Computed values

Task: estimate the PBE+U result for NaMnAsPO7 [P1, no. 1].
Answer: formation energy per atom -2.1 eV per atom

Q: What does r²SCAN give for NaCa7 [Fm-3m]?
A: The formation energy per atom is 0.0 eV per atom.

Q: What does r²SCAN give for RaLaCuSe3 [Cmcm, no. 63]?
A: The formation energy per atom is -1.8 eV per atom.

Q: What does r²SCAN give for Ca3SnS5 [C2/m]?
A: The formation energy per atom is -1.7 eV per atom.

Task: estimate the r²SCAN result for Hf2TaWNi4 [P4/mmm, no. 123].
Answer: formation energy per atom -0.2 eV per atom

Q: What does r²SCAN give for TlAlTe2 [C2] (no spin)?
A: The formation energy per atom is -0.5 eV per atom.

Task: estimate the PBE result for BaCrFeAs2 [I-4m2].
Answer: formation energy per atom -0.5 eV per atom

Q: What does HSE06 give for Cu2SiS3 [Imm2, no. 44]?
A: The formation energy per atom is -0.6 eV per atom.

Task: estimate the r²SCAN result for La2MgBeO5 [Imma].
Answer: formation energy per atom -3.3 eV per atom

Task: estimate the r²SCAN result for TiMnCo2H [Immm, no. 71].
Answer: formation energy per atom -0.3 eV per atom

Q: What does r²SCAN give for LaMoO4 [I41/a]?
A: The formation energy per atom is -2.9 eV per atom.

Task: estimate the r²SCAN+rVV10 result for Tl4CuInTe4 [I222, no. 23].
Answer: formation energy per atom -0.3 eV per atom

Q: What does r²SCAN+U give for K2Mn3V8O17 [C2, no. 5]?
A: The formation energy per atom is -2.4 eV per atom.

Q: What does r²SCAN+rVV10 give for W3O4Cl8 [P1, no. 1]?
A: The formation energy per atom is -1.6 eV per atom.

Task: estimate the PBEsol result for TiOF2 (titanium oxyfluoride) [P3_121, no. 152].
Answer: formation energy per atom -3.3 eV per atom

Task: estimate the r²SCAN+rVV10 result for Na2CaS2 [Pbcn, no. 60].
Answer: formation energy per atom -1.6 eV per atom